DFT results

Calculations on a neutral scandium vacancy defect (VSc) in Sc3MnAl3Si2 (P31m) (27 atoms/cell) with HISS (remark: not the ground state) yield a density of states within about 0.4 eV of the Fermi level of 0.317 states/eV per atom, a spin polarisation near the Fermi level of -10.50 % and a largest spin moment on one atom of 3.902 μB.
Calculations on AgZn2Ga (110) (P4/mmm) (9.6-Å-thick slab) with HSE06 hybrid DFT (remark: doubtful) yield a work function of 4.20 eV.
With r2SCAN meta-GGA, we obtain for the (001) surface of UAs (Fm-3m) (11.4 Å film) (remark: doubtful: it includes the strain energy of another functional's geometry) a surface energy of 0.80 J/m2.
Calculations on Ag2Fe2Rh8Al3Ga (I4/mmm) with PET-OMat-S (machine-learned potential) yield a formation energy of -0.42 eV/atom.
With HSE06 hybrid DFT, we obtain for BaSr3Ca2Tc2O12 (P-4) (remark: doubtful: it includes the strain energy of another functional's geometry) a formation energy of -2.35 eV/atom.
Calculations on the (110) surface of Hf2TaIr (P4/mmm) (4.6 Å film) with r2SCAN meta-GGA yield a mean distance to the nearest neighbour of 2.688 Å, a distance between the film's outermost nuclei of 2.495 Å and a shortest distance between two atoms of 2.661 Å.
Calculations on the (100) surface of Rb4OBr2 (I4/mmm) (8.1 Å film) with DFT (PBEsol) yield a computed band gap of 0.48 eV.
Calculations on a neutral titanium vacancy defect (VTi) (next to 6 N) in Ti3CN2 (P4/nmm) (relative to the pure elements, supercell of 48 atoms) with DFT-LDA (remark: doubtful: it includes the strain energy of another functional's geometry) yield a formation energy of 4.54 eV.
With r2SCAN+SOC, we obtain for TiIn2 (100) (Cmmm) (8.5-Å-thick slab) (remark: doubtful: it includes the strain energy of another functional's geometry) a surface energy of 1.01 J/m2.
With DFT (PBEsol), we obtain for CaPd4In2 (100) (P42/mnm) (7.8-Å-thick slab) a surface energy of 1.27 J/m2.
With HSE06 hybrid DFT, we obtain for the (010) surface of Cd4HgSe2Te3 (R3m) (9.0 Å film) a mean distance to the nearest neighbour of 2.686 Å, a distance between the film's outermost nuclei of 7.615 Å and a shortest distance between two atoms of 2.597 Å.
With r2SCAN meta-GGA, we obtain for P substituting for O (next to 1 Mg and 2 Mo) in wolframite-type MgMoO4 (P2/c) (12.5% P) a net spin moment of the cell of 1 μB and a largest spin moment on one atom of 0.761 μB.